According to r2SCAN meta-GGA, CaAg10Al2(012) surface (Fmmm) has a workfunction of 4.02 eV.

At the r2SCAN meta-GGA level, Fe5Pd7 (C2/m) shows a magnetic moment per atom of 1.48 μ_B/atom.